We ran DD-PBE0 on HSE06 geometries on the copper-nitrogen pair (Cuᵢ–N_O) in alpha-quartz SiO₂ (#154) (charge -1, spin 1/2, about C1 symmetry, nucleus: O with 2 Si at 1.60 to 1.65 Å, 3.37 Å from the atom with the most spin) (remark: this charge is never the stable one) and found that its isotropic ¹⁷O hyperfine constant A_iso is -15.3 MHz, its ¹⁷O dipolar hyperfine coupling T (A∥ = a_iso + 2T) is -2.98 MHz, its ¹⁷O CQ is -5.43 MHz and its N↑ − N↓ in the atom's Voronoi cell is 0.020 electrons.
We ran PBEsol on HSE06 geometries on ruthenium at an interstitial site (Ruᵢ) in baddeleyite-type HfO₂ (charge +1, spin 1/2, about Ci symmetry, nucleus: O with 4 Hf at 2.15 to 2.28 Å, 2.67 Å from the atom with the most spin, mean of 2 alike) and found that its isotropic ¹⁷O hyperfine constant A_iso is -43.9 MHz, its ¹⁷O dipolar hyperfine coupling T (A∥ = a_iso + 2T) is -9.48 MHz and its N↑ − N↓ in the atom's Voronoi cell is 0.072 electrons.